Computed values

r2SCAN + spin-orbit coupling run on monoclinic CuMgCl₃ (P2₁/m, monoclinic) finished: spin-orbit-induced spin splitting in the valence band = 0.00 meV, coefficient α of the SOC-induced valence-band spin splitting = 0.00 eV Å, conduction-band spin splitting = 0.00 meV, conduction-band spin-splitting coefficient α = 0.00 eV Å
r2SCAN+rVV10 run on triclinic C₁₈H₁₆O₄S₂ (P-1, triclinic) finished: K/G = 2.29, longitudinal speed of sound = 3.69 km/s, v_t = 1.94 km/s, average acoustic velocity = 2.17 km/s, Θ_D = 307 K, minimum lattice thermal conductivity = 0.95 W/(m K)
DFT (r2SCAN) run on ScBe5 (P6/mmm) finished: elastic modulus c11 = 232 GPa, elastic modulus c12 = 62.2 GPa, elastic modulus c13 = 32.2 GPa, elastic modulus c33 = 281 GPa, elastic modulus c44 = 140 GPa
r2SCAN+U run on orthorhombic LiCd₂CrF₈ (Cmmm, orthorhombic) finished: energy above the convex hull = 48 meV/atom, ρ_calc = 4.61 g/cm3